{"formula": "rhombohedral LaAu2Sn", "sg": "R-3m, No. 166", "case": "on the lattice of UAu2Sn", "xc": "BEEF-vdW", "average DOS within approximately ±0.4 eV of the Fermi level [states/eV per atom]": 0.383}
{"formula": "trigonal MoPt4S6Se4", "sg": "P3m1, No. 156", "xc": "OFR2", "average DOS within approximately ±0.4 eV of the Fermi level [states/eV per atom]": 0.247}
{"formula": "monoclinic Li2Sn3SiTe6", "sg": "C2/m, No. 12", "xc": "TASK", "average DOS within approximately ±0.4 eV of the Fermi level [states/eV per atom]": 0.327}
{"formula": "hexagonal Ta2IrAl3", "sg": "P6_3/mmc, No. 194", "xc": "WC", "average DOS within approximately ±0.4 eV of the Fermi level [states/eV per atom]": 0.524}
{"formula": "monoclinic Ni4AgPdSn8", "sg": "C2/m, No. 12", "case": "-3% biaxial strain in the (001) plane", "xc": "TASK", "average DOS within approximately ±0.4 eV of the Fermi level [states/eV per atom]": 0.306}
{"formula": "orthorhombic CoIn2", "sg": "Fddd, No. 70", "case": "at 10 GPa", "xc": "HSE06", "average DOS within approximately ±0.4 eV of the Fermi level [states/eV per atom]": 0.419}
{"formula": "orthorhombic Ba3Mg6Pt3Ag2Au", "sg": "Fmm2, No. 42", "case": "+3% biaxial strain in the (010) plane, other dimensions held", "xc": "r2SCAN+SOC", "remark": "doubtful: the average over energy may be far from the value at the Fermi level itself, and can even change the other way", "average DOS within approximately ±0.4 eV of the Fermi level [states/eV per atom]": 0.427}
{"formula": "rhombohedral TiVWCo9", "sg": "R3m, No. 160", "case": "-3.6% biaxial strain in the (11-20) plane", "xc": "PBEsol", "average DOS within approximately ±0.4 eV of the Fermi level [states/eV per atom]": 1.077, "energy relative to the unstrained structure [meV atom⁻¹]": 49.36, "direction-averaged in-plane stress σip (positive for tension) [GPa]": -20.53}
{"formula": "trigonal W3ZrS7Te", "sg": "P3m1, No. 156", "xc": "HSE06+D3(BJ)", "average DOS within approximately ±0.4 eV of the Fermi level [states/eV per atom]": 0.106}
{"formula": "monoclinic Mn16SnGe", "sg": "C2/m, No. 12", "case": "+1.2% uniaxial strain along [010]", "xc": "r²SCAN", "remark": "doubtful: the average over energy may be far from the value at the Fermi level itself, and can even change the other way", "average DOS within approximately ±0.4 eV of the Fermi level [states/eV per atom]": 1.066}
{"formula": "trigonal HfNbCS", "sg": "P3m1, No. 156", "xc": "LDA", "average DOS within approximately ±0.4 eV of the Fermi level [states/eV per atom]": 0.344}
{"formula": "monoclinic Fe5Ni4Si3", "sg": "C2/m, No. 12", "xc": "r²SCAN", "average DOS within approximately ±0.4 eV of the Fermi level [states/eV per atom]": 0.641, "spin polarization ratio near the Fermi energy [%]": -36.43, "maximum local spin moment [Bohr magnetons]": 2.659}
{"formula": "orthorhombic Ru6Ag6CuNi3", "sg": "Fmm2, No. 42", "xc": "r2SCAN+SOC", "average DOS within approximately ±0.4 eV of the Fermi level [states/eV per atom]": 0.972}
{"formula": "orthorhombic Zr3Ni4Ge4", "sg": "Immm, No. 71", "xc": "SOGGA", "average DOS within approximately ±0.4 eV of the Fermi level [states/eV per atom]": 0.446}
{"formula": "tetragonal Hf8NiCo3", "sg": "P4/mmm, No. 123", "case": "+2.25% biaxial strain in the (001) plane", "xc": "optPBE-vdW", "average DOS within approximately ±0.4 eV of the Fermi level [states/eV per atom]": 1.018, "spin polarization ratio near the Fermi energy [%]": -9.42, "maximum local spin moment [Bohr magnetons]": 0.717}
{"formula": "monoclinic La2CuP2O", "sg": "C2/m, No. 12", "xc": "PBEsol", "average DOS within approximately ±0.4 eV of the Fermi level [states/eV per atom]": 0.122}
{"formula": "PdInF6", "sg": "P-1", "xc": "OFR2", "average DOS within approximately ±0.4 eV of the Fermi level [states/eV per atom]": 0.400}
{"formula": "hexagonal NbS2", "sg": "P6_3/mmc, No. 194", "xc": "LAK", "average DOS within approximately ±0.4 eV of the Fermi level [states/eV per atom]": 0.579}
{"formula": "hexagonal CrMoP2", "sg": "P-6m2, No. 187", "case": "P-6m2 order with 19% unlike pairs", "xc": "OFR2", "average DOS within approximately ±0.4 eV of the Fermi level [states/eV per atom]": 0.539}
{"formula": "Zr3As", "sg": "I-4", "xc": "WC", "average DOS within approximately ±0.4 eV of the Fermi level [states/eV per atom]": 0.869}
{"formula": "trigonal Nb2W2S7Se", "sg": "P3m1, No. 156", "case": "+1.8% shear strain between [1-100] and [0001]", "xc": "rev-vdW-DF2", "average DOS within approximately ±0.4 eV of the Fermi level [states/eV per atom]": 0.383, "energy relative to the unstrained structure [meV atom⁻¹]": 0.216, "shear component of the stress tensor [GPa]": 0.202}
{"formula": "monoclinic CoAsS", "sg": "P2_1/c, No. 14", "xc": "PBEsol", "average DOS within approximately ±0.4 eV of the Fermi level [states/eV per atom]": 0.164}
{"formula": "Pb3MnBi2O9", "sg": "P-3m1", "case": "on the lattice of Ba3MnBi2O9", "xc": "r²SCAN", "average DOS within approximately ±0.4 eV of the Fermi level [states/eV per atom]": 0.090, "spin polarization ratio near the Fermi energy [%]": 6.19, "maximum local spin moment [Bohr magnetons]": 2.904}
{"formula": "tetragonal In9GaPb2", "sg": "P4/mmm, No. 123", "case": "+1.5% biaxial strain in the (010) plane", "xc": "PBEsol", "average DOS within approximately ±0.4 eV of the Fermi level [states/eV per atom]": 0.482, "direction-averaged in-plane stress σip (positive for tension) [GPa]": 1.027}
{"formula": "trigonal Au4Ga4Se7Te", "sg": "P3m1, No. 156", "case": "on the lattice of In4Ga4Se7Te", "xc": "HSE06+D3(BJ)", "average DOS within approximately ±0.4 eV of the Fermi level [states/eV per atom]": 0.446}
{"formula": "trigonal Zr4SnSe6Te4", "sg": "P3m1, No. 156", "xc": "HSE06", "average DOS within approximately ±0.4 eV of the Fermi level [states/eV per atom]": 0.101}
{"formula": "trigonal BiNb2Te3", "sg": "P-3m1, No. 164", "xc": "rev-vdW-DF2", "average DOS within approximately ±0.4 eV of the Fermi level [states/eV per atom]": 0.864}
{"formula": "monoclinic HfZn3AlGa2", "sg": "C2/m, No. 12", "case": "C2/m order with 33% unlike pairs", "xc": "vdW-DF", "average DOS within approximately ±0.4 eV of the Fermi level [states/eV per atom]": 0.274}
{"formula": "trigonal NbW3S5Te3", "sg": "P3m1, No. 156", "case": "-1.5% biaxial strain in the (0001) plane", "xc": "r2SCAN+D3(BJ)", "average DOS within approximately ±0.4 eV of the Fermi level [states/eV per atom]": 0.304, "energy relative to the unstrained structure [meV atom⁻¹]": 6.749, "direction-averaged in-plane stress σip (positive for tension) [GPa]": -3.298}
{"formula": "tetragonal UOsGa5", "sg": "P4/mmm, No. 123", "case": "+3% biaxial strain in the (100) plane", "xc": "HSE12", "average DOS within approximately ±0.4 eV of the Fermi level [states/eV per atom]": 0.271, "maximum local spin moment [Bohr magnetons]": 2.315}
{"formula": "monoclinic LuAu3As2", "sg": "C2/m, No. 12", "xc": "PBEsol", "average DOS within approximately ±0.4 eV of the Fermi level [states/eV per atom]": 0.233}
{"formula": "Ru3GaGe2", "sg": "P-6m2", "xc": "HSE06", "average DOS within approximately ±0.4 eV of the Fermi level [states/eV per atom]": 0.687}